PaIr2B2C [I4/mmm]; r²SCAN; formation energy from the elements -0.66 eV/atom
cubic Zr₂CdTe (zirconium cadmium telluride) [Fm3̄m, no. 225]; r2SCAN+rVV10; formation energy from the elements -0.26 eV/atom
orthorhombic Ba₃TiNb₂O₁₀ (barium titanium niobium oxide) [Cmcm, no. 63]; r²SCAN; formation energy from the elements -3.24 eV/atom
tetragonal LiMg₃Ge (lithium magnesium germanide) [P4/nmm, no. 129]; r²SCAN; formation energy from the elements -0.17 eV/atom
Na2PbCl6 [P-31m]; r2SCAN+rVV10; formation energy from the elements -1.43 eV/atom
rhombohedral Li₂PdAg₂ intermetallic [R3̄m, no. 166]; r²SCAN; formation energy from the elements -0.21 eV/atom
triclinic NaLiSO₄ [P1, no. 1]; r²SCAN; formation energy from the elements -1.95 eV/atom
KAs4O6Br [P6/mmm]; vdW-DF-cx; formation energy from the elements -1.37 eV/atom
vacancy-ordered double perovskite Cs₂HfBr₆; r2SCAN+rVV10; formation energy from the elements -1.93 eV/atom [lab value: formation enthalpy = -1793 kJ/mol (298 K)]
tetragonal CsClF [I4/mmm, no. 139]; r2SCAN+rVV10; formation energy from the elements -2.08 eV/atom
triclinic Zn₂PoO₃F₂ [P1̄, no. 2]; r2SCAN+rVV10; formation energy from the elements -1.78 eV/atom
trigonal NaLi₃(SO₄)₂ [P3̄, no. 147]; r²SCAN; formation energy from the elements -2.00 eV/atom